compound & symmetry & method & remark & ΔE_mix vs. Fm-3m SrO and Fm-3m SrSe [meV per atom] \\
\hline
Sr₄Se₃O & Pm-3m, no. 221 & DFT-PBE & doubtful: the cell and its end members may not have kept one structure & 213.7 \\